Calculations on molybdenum replacing tungsten (Mo_W) in WCrN2 (Cm) (sublattice concentration 1/8) with PBEsol yield a cell parameter a of 4.909 Å, a lattice parameter b of 2.875 Å, a cell length c of 5.500 Å, a mean dopant-site bond length (CN = 6) of 2.138 Å and a ΔV/V (per-atom volumes) of -0.177 %.
Calculations on VBi2SbO8 (I-4) with HSE06 yield a B0 of 135 GPa.
With WC, we obtain for Zn2Au3Ti(110) (P4/mmm) (8.6 Å slab) (remark: doubtful: it includes the strain energy of another functional's geometry) a γ_surf of 1.57 J/m^2.
Calculations on titanium replacing niobium (Ti_Nb) in AlV2Nb (Fm-3m) (sublattice concentration 1/8) with PBEsol yield a cell parameter a of 6.183 Å, a mean dopant-site bond length (CN = 8) of 2.683 Å and a ΔV/V (per-atom volumes) of -0.146 %.
Calculations on a neutral Ca vacancy in Sr2CaSbBr3 (P4/mmm) (28-atom cell) with DD-RSH-CAM yield a calculated largest energy gap near the Fermi level of 1.997 eV and a maximum site-projected spin moment of 0.431 μ_B.
Calculations on a neutral vacant sulfur site (Va_S) (next to 4 Ni) in AgNi6S8 (R-3) (30 atoms per supercell) with r2SCAN+rVV10 yield an electronic density of states near the Fermi level (within about 0.4 eV) of 0.509 states/eV per atom.
Calculations on BiSc5(010) (Cmmm) (7.0 Å slab) with HSE06 (remark: doubtful: it includes the strain energy of another functional's geometry) yield a γ_surf of 1.51 J/m^2.
With revPBE0, we obtain for BiSb2Te3 (P-3m1) (remark: doubtful) a calculated largest energy gap near the Fermi level of 0.330 eV and a calculated energy separation between the highest filled and lowest empty states of 0.330 eV.
With PBEsol, we obtain for GaMn2Mo (Fm-3m) a B0 of 250 GPa.
With LDA, we obtain for USeTe(110) (Pnma) (5.5 Å slab) a WF of 4.95 eV.
With PBEsol, we obtain for a neutral vacant platinum site (Va_Pt) in Al3Pt (Cmcm) (32 atoms per supercell) an electronic density of states near the Fermi level (within about 0.4 eV) of 0.290 states/eV per atom.
Calculations on Bi2Se2Te(100) (Immm) (10.6 Å slab) with r2SCAN+rVV10 yield an EA of 4.61 eV.
Calculations on AuPd2(001) (C2/c) (4.6 Å slab) with LDA yield an electronic density of states near the Fermi level (within about 0.2 eV) of 1.804 states/eV per atom.
Experimentally, undoped ZnSe0.5Te0.5 (alloy, F-43m) has a band gap of 2.3 eV. With PBEsol, we obtain for bismuth replacing tellurium (Bi_Te) in ordered ZnSe0.5Te0.5 (I-42d) (sublattice concentration 1/8) a calculated largest energy gap near the Fermi level of 0.824 eV and a calculated energy separation between the highest filled and lowest empty states of 0.000 eV.
With optB88-vdW, we obtain for the (010) surface of IrPdSi2 (Pmc21) (18.2 Å film) an electronic density of states near the Fermi level (within about 0.2 eV) of 0.225 states/eV per atom.
Calculations on Li substituting for Pd in Mg3PtPd2 (P4/mmm) (25% Li) with LDA yield an electronic density of states near the Fermi level (within about 0.4 eV) of 0.367 states/eV per atom.
With HSE06, we obtain for BiSrNa (P-62m) a V/N of 33.6 A^3/atom.
Calculations on the (100) surface of Cs2OsCl5Br (I4mm) (10.9 Å film) with HSE12s yield a maximum site-projected spin moment of 1.482 μ_B.
Calculations on a 2D sheet of In2S3 (indium sulfide) (Pbam) (2-layer-thick film) with r2SCAN+D3(BJ)-ATM yield a cleaving energy of 0.33 J/m^2.
With HSE06, we obtain for RhZrMg2(110) (P4mm) (9.2 Å slab) an electronic density of states near the Fermi level (within about 0.2 eV) of 0.490 states/eV per atom.
Calculations on InAl2PSb2 (P3m1) with PBEsol yield an electronic density of states near the Fermi level (within about 0.4 eV) of 0.071 states/eV per atom.
Calculations on RhBaSbF (P4/nmm) with r2SCAN yield an electronic density of states near the Fermi level (within about 0.4 eV) of 0.439 states/eV per atom.
Calculations on SrRuO3 (SRO) (P6_3/mmc) with SevenNet-l3i5 (machine-learned potential) yield a formation energy from the elements of -1.74 eV/atom.
Calculations on YSc2Hf3C3N3 (Cm) with PBEsol yield a V/N of 12.3 A^3/atom.
With MS-B86bl, we obtain for aluminum replacing silicon (Al_Si) in Rh3Si (I4/mcm) (sublattice concentration 1/8) an electronic density of states near the Fermi level (within about 0.4 eV) of 0.805 states/eV per atom.
With HISS, we obtain for gold replacing silver (Au_Ag) (13-fold site) in Cu2Ag (C2/m) (sublattice concentration 1/12) an electronic density of states near the Fermi level (within about 0.4 eV) of 0.231 states/eV per atom.
With rMS-RPBEl, we obtain for a (110) film of SrCa2Al (about 8 Å thick (on the ordered crystal's own axes)) a calculated band gap of 0.00 eV.
Calculations on the (100) surface of Pu2Ni2Sn (P4/mbm) (10.5 Å film) with optPBE-vdW (remark: not the ground state) yield a net magnetization of 2.07 μ_B/atom.
With HSE06, we obtain for SnCd18Se17 (R3m) a calculated energy separation between the highest filled and lowest empty states of 0.000 eV and a maximum site-projected spin moment of 0.517 μ_B.
With r2SCAN+SOC, we obtain for a neutral native niobium interstitial (Nb_i) in Nb5HfC4 (P-1) (30-atom supercell, referenced to the pure elements) (remark: doubtful: it includes the strain energy of another functional's geometry) a formation energy E_f of 5.21 eV.
With MACE-MPA-0 (machine-learned potential), we obtain for SmNa3Br6(11-20) (R-3) (7.4 Å slab) a γ_surf of 0.16 J/m^2.
Calculations on SnCd2S2Se (P3m1) with HSE06 yield a calculated Eg^dir of 1.357 eV.